Simulation summary

* perovskite SrTiO3 with 1 Al for Ti and 1 F for O in 4 formula units, lowest arrangement found, stress-free, space group P4, pseudocubic axes a ≤ b ≤ c, single domain at 0 K and fixed strain: r2SCAN+rVV10 with PBEsol's Born charges and ε∞ (remark: this method missed its lab check; the cell is polar, so this may be a frozen ferroelectric's response; omits the quantum motion that keeps real SrTiO3 non-polar) isotropic average of the static dielectric tensor 88.7, zero-frequency relative permittivity along a 99.2, ε_b(0) 99.2, static relative permittivity along the c axis 67.8
* vacancy-compensated Al-doped Pca2₁ HfO2 (Al on 12.5% of cation sites, vacancies on 3.12% of O sites) with the dopants filling adjacent cation planes normal to b in turn, stress-free, Hf28Al4O62 cell: GGA-PBEsol mean static dielectric constant at fixed strain 23.2, ε_aa(0) at fixed strain, a being the long axis 21.9, ε_b at fixed strain (static) 22.3, static relative permittivity ε_r along the polar c-axis at constant strain 25.4